Crystal	Symmetry	Method	Result
sinoite (disilicon dinitride oxide)	-	DFT (r2SCAN)	mean LO-phonon energy ELO 117 meV
rock-salt MgSe	Fm-3m	r²SCAN+rVV10	mean LO-phonon energy ELO 40 meV; ε_static (polaron model input) 16.3
TlInS₂ (thallium indium disulfide)	#166	DFT (r2SCAN)	mean LO-phonon energy ELO 25 meV
Be3PoBr4	P1	r²SCAN+rVV10	mean LO-phonon energy ELO 47 meV; ε_static (polaron model input) 6.6
tetragonal scheelite bismuth vanadate	-	DFT (r2SCAN)	mean LO-phonon energy ELO 51 meV; optical dielectric constant entering the Fröhlich polaron model 6.46; ε_static (polaron model input) 74.7
ZnCrO₄ (zinc chromate)	#63	DFT (r2SCAN)	mean LO-phonon energy ELO 52 meV; optical dielectric constant entering the Fröhlich polaron model 4.43; ε_static (polaron model input) 10.1